- rhombohedral Al₂PtBa (space group R3m, rhombohedral): PET-OMat-S (machine-learned potential) volume per atom 25.8 Å³/atom
- trigonal Mo₆Ta₂Nb (space group P3̄1m, trigonal): DFT (PBEsol) volume per atom 16.0 Å³/atom
- Zr3ScAg4 (space group I4mm): HSE12 calculated electronic band gap 0.00 eV
- rhombohedral Al₂Cd₂O₅ (space group R3m, rhombohedral): DFT (PBEsol) formation enthalpy -1.98 eV atom⁻¹
- CaLaZn4 (space group F-43m): AM05 calculated electronic band gap 0.00 eV
- tetragonal ordered AuBr₀.₅I₀.₅ (space group P4̄2₁m, tetragonal), uniaxial [110] strain of -0.5%: rVV10 minimum optical phonon frequency ω_min at the Γ point (imaginary modes negative) 20.47 1/cm
- AgNi2Ga (space group P4/mmm): DFT (r2SCAN) electronic density of states near the Fermi level (within about 0.2 eV) 0.315 states/eV per atom
- Ba2TiNbO6 (space group Fm-3m), at 4 GPa: DFT (r2SCAN) e-ph coupling constant 0.184, electron mean free path (EMFP) at 300 K 13.47 nm
- monoclinic NbRb₄O₄ (space group C2/m, monoclinic): hybrid DFT (HSE06) formation enthalpy -1.58 eV atom⁻¹
- tetragonal ordered Hf₀.₅Zr₁.₅Hg (space group P4mm, tetragonal): PET-OMAD-S (machine-learned potential) minimum optical phonon frequency ω_min at the Γ point (imaginary modes negative) 59.98 1/cm
- rhombohedral AlCdSbSe (space group R3m, rhombohedral): DFT (PBEsol) formation enthalpy -0.37 eV atom⁻¹
- monoclinic VHfSi₂O₇ (space group C2, monoclinic), at 3 gigapascals: LDA+U magnetic moment per atom 0.27 Bohr magnetons per atom